Computed values

A Ti atom (in C6H18N3O3Ti; bonded to 3 N, and to O of the surface) of the adsorbed product of the step O-Ti(NMe2)3* + O3 → O-Ti(NMe2)2(NMeCH2-OOOH)* (earlier: Ti(NMe2)4 binds at O-H and loses NMe2 as HNMe2) on hydroxyl-covered anatase TiO<sub>2</sub>(001) with a terminal OH density of 4.7 × 10¹⁴ cm⁻² (coverage = 0.78/nm2) was studied in PBEsol ΔSCF on r2SCAN+rVV10 geometries (remark: its lab check passed, but had no case like this; the real surface's full reconstruction is left out; its calibration, in a metal, may not carry over; the product may have lower forms; less sure for a transition metal in a compound), where its Ti 2p3/2 BE (vs. E<sub>vac</sub> of the adsorbate-free surface, one-point calibration to experiment) equals 461.12 eV.